Calculated properties

Within DFT-PBEsol, wurtzite Al0.67Sc0.33N with Ca on 2.08% of the cation sites and Si on 2.08% of the cation sites (stress-free, one quasi-random Al30Sc16SiCaN48 cell, uniform polarization reversal through the layered hexagonal structure) (remark: not checked against measurements) is found to have a switching barrier of 63.9 meV per formula unit, an energy of the reversed state relative to the start, with the dopants left in place of 9.5 meV per formula unit and a spontaneous polarization (half the charge switched along c) of 108.6 μC/cm².

Within HISS, substitutional Pb on the Zn site (PbZn) in cubic zinc monosulfide (overall spin moment 1 μB when the defect charge is +1, 0 μB when it is 0) (remark: such values missed their lab check) is found to have a vertical emission energy if radiative (electron capture at charge +1) of 2.00 eV, a vertical photoionization energy (electron release from charge 0) of 2.98 eV, a vertical emission energy if radiative (hole capture at charge 0) of 0.94 eV and a vertical photoionization energy (hole release from charge +1) of 1.92 eV.

Within LAK with a full core hole on r2SCAN geometries, a hydroxyl's O at interstitial H (charge +1) in amorphous ternary oxide containing indium and gallium in a mole ratio of 1 to 1 (remark: such values missed their lab check; a learned potential made the glass; some sites include a lasting rearrangement of the glass) is found to have a shift of the onset of the O K-edge absorption (relative to the same atom without the defect, highest of 32 sites) of 2.72 eV, a scatter (1σ) of the shift of the onset of the O K-edge absorption (over 32 sites) of 0.42 eV, a shift of the onset of the O K-edge absorption (relative to the same atom without the defect, mean over the 5 sites where it's bonded to 2 In) of 2.23 eV, a shift of the onset of the O K-edge absorption (relative to the same atom without the defect, mean over the 9 sites where it's bonded to 2 In and 1 Ga) of 1.96 eV, a shift of the onset of the O K-edge absorption (relative to the same atom without the defect, mean over the 5 sites where it's bonded to 3 In) of 2.22 eV and a shift of the onset of the O K-edge absorption (relative to the same atom without the defect, mean over the 9 sites where it's bonded to 1 In and 1 Ga) of 1.72 eV.

The In-Cu pair (In_Hf–Cuᵢ) in monoclinic hafnium(IV) oxide (in the q = +2 charge state) was studied in DFT (r2SCAN), where its Bader charge of O (one atom 4.1 Å from the defect's centre) equals -1.36 e, its Bader charge of O (one atom 5.4 Å from the defect's centre) equals -1.34 e and its Bader charge of O (one atom 5.7 Å from the defect's centre) equals -1.34 e.

Within RPBE, nickel (Fm3̄m, #225) (tensile loading in the [111] direction, uniaxial stress state) (remark: past the first instability in PBEsol) is found to have a true tensile stress (at 30% tensile strain) of 30.0 GPa.

Within DFT-PBEsol, the band of the bend of OH bonded to two Al (the highest in wavenumber of 3 such; 6 modes per cell) at the reacting site before the step O-H* + HfBr4 → O-HfBr3* + HBr on hydroxylated α-Al₂O₃(0001) slab bearing 15.3 bridging OH per square nanometer of surface (slab model with a cell area of 1.4 nm²) (remark: such values missed their lab check in r2SCAN+rVV10) is found to have a harmonic wavenumber (intensity-weighted mean) of 900 cm-1.

AlH(CH₃)₂* → AlH(CH₃)* + CH₃* on Al-terminated θ-CuAl₂(001) with 9.6 preadsorbed Cl atoms per nm² (periodic surface cell of 1.46 square nanometres) was studied in r2SCAN+rVV10//rev-vdW-DF2 (remark: the same calculation in rev-vdW-DF2 missed its lab check on clean surfaces' barriers; the layer has a lower arrangement that the search missed; the barrier may be too high, as the path starts above the reactants' lowest state; the surface itself rearranges; the layer rearranges into a higher form than its reference, and a lower one may exist; may include a further rebuilding of the surface; it binds differently on the clean surface), where its energy of the transition state less that on the clean surface, both relative to the gas equals 1.53 eV.

Within harmonic transition-state theory on RPBE//rev-vdW-DF2, the decomposition of surface-bound CH₃N(CH)CH₂ to surface-bound CH₃NCH₂ and CH on aluminum-terminated Ni₂Al₃(101̄1) is found to have a log10 of the forward rate constant in s⁻¹ (200 °C) of 4.6, a log10 of the forward rate constant in s⁻¹ (300 °C) of 6.2, a log10 of the forward rate constant in s⁻¹ (400 °C) of 7.4 and a log10 of the backward rate constant in s⁻¹ (300 °C, per site at unit coverages) of -8.5.

gaseous In(OH)(Me-amd)2 (name: bis(N,N'-dimethylacetamidinato)(hydroxo)indium) was studied in binary-encounter-Bethe (BEB) theory on Hartree-Fock orbitals with an ωB97M-V threshold (remark: not checked against measurements), where its total electron-impact ionization cross section at 8 eV equals 0.108 Å², its total electron-impact ionization cross section at 10 eV equals 0.736 Å², its total electron-impact ionization cross section at 12 eV equals 1.69 Å², its total electron-impact ionization cross section at 15 eV equals 4.15 Å², its total electron-impact ionization cross section at 20 eV equals 10.6 Å² and its total electron-impact ionization cross section at 30 eV equals 21.0 Å².

the gas-phase ligand exchange SiBr4 + SiH2Cl2 → SiHBr3 + SiHBrCl2 was studied in r2SCAN-D4//ωB97X-D3(BJ) (remark: not checked against measurements), where its activation enthalpy at 298 K (from separated reactants, singlet path) equals 165.7 kJ/mol.

An H atom (of a hydroxyl; nearest O at 0.969 and 2.35 Å; its O has Zn at 1.94 Å (which has 4 O), Zn at 2.05 Å (4 O), Zn at 2.25 Å (3 O)) at interstitial H (charge -1; as a hydroxyl; nearest metals Zn at 2.3 Å, Zn at 2.4 Å, Zn at 2.4 Å, Zn at 2.7 Å and Ga at 2.9 Å) in amorphous ternary oxide containing gallium and zinc in a mole ratio of 1 to 2 was studied in DFT (r2SCAN) (remark: such values missed their lab check, which had only other elements; a learned potential made the glass; it may ionize in a larger cell; metals trap two of the electrons, and in HSE06 such forms are almost never as stable as charge +1; includes a lasting rearrangement of the glass), where its quadrupole coupling C_Q of ²H equals 0.291 MHz and its field-gradient asymmetry η equals 0.05.

the reaction H2O2* → OOH* + H* on Mo(110) precovered with 2.3 (Cp) per nm² (1.75 nm² cell) was studied in r2SCAN+rVV10//rev-vdW-DF2 (remark: the same calculation in rev-vdW-DF2 missed its lab check on clean surfaces' barriers; only an estimate, as no saddle converged; a reactant or product has no intact minimum; the clean surface's cell may differ in width; the clean surface's value is doubtful), where its energy of the transition state less that on the clean surface, both relative to the gas equals -0.83 eV.

Within HSE06 on r2SCAN geometries, an O atom (bonded to 2 In and 1 Ga; 3.89 Å from the defect) at interstitial H (charge -1; as H on metal; nearest metals Ga at 1.8 Å, In at 2.0 Å, In at 2.7 Å, Ga at 3.2 Å and In at 3.4 Å) in amorphous ternary oxide containing indium and gallium in a mole ratio of 1 to 2 (remark: such values missed their lab check; a learned potential made the glass; usually not the lowest form at this charge) is found to have a quadrupole coupling C_Q of ¹⁷O of 6.34 MHz.

SiH3SiH2 adsorbed on Si-terminated TaSi2(10-12) precovered with 7.9 CH3 per nm² (1.53 nm² cell) was studied in r2SCAN+rVV10//rev-vdW-DF2 (remark: the same calculation in rev-vdW-DF2 missed its lab check on clean surfaces; the surface itself rearranges; the layer rearranges into a higher form than its reference, and a lower one may exist; an adsorbed state may be short-lived; the layer has a lower arrangement that the search missed), where its formation energy (against SiH4(g) and H2(g)) equals -0.78 eV.

Within transition-state theory on r2SCAN+rVV10 with PBEsol's prefactor, a single Ru adatom at a B step (with a triangular microfacet) of Pd(111) (remark: this method missed its lab check on barriers; the adatom is metastable, as it's lower once it enters or rearranges the surface; the slab's magnetism may be an artefact; the prefactor is assumed, and may be tenfold off; only a scale, as the barrier is under 3 kT) is found to have a rate per path of descending the step by exchange (25 °C) of 1.9e+12 s⁻¹, a rate per path of descending the step by exchange (100 °C) of 2e+12 s⁻¹, a rate per path of descending the step by exchange (250 °C) of 2.1e+12 s⁻¹ and a rate per path of descending the step by exchange (400 °C) of 2.2e+12 s⁻¹.

Within transition-state theory with Eckart tunneling on ωB97M-V//ωB97X-D3(BJ), the gas-phase ligand-exchange reaction HfH(CH₃O)₃ + AlH₃ → HfH₂(CH₃O)₂ + AlH₂(CH₃O) (remark: not checked against measurements; in ωB97M-V at 300 °C it's limited by the products' separation, so only an upper bound; overstated, as the saddle lies below the reactants; the pair may be trapped as a complex) is found to have a log10 of the reaction probability per collision (100 °C, high-pressure limit) of -4.5, a log10 of the reaction probability per collision (200 °C, high-pressure limit) of -3.0, a log10 of the reaction probability per collision (300 °C, high-pressure limit) of -2.1 and a log10 of the reaction probability per collision (400 °C, high-pressure limit) of -1.6.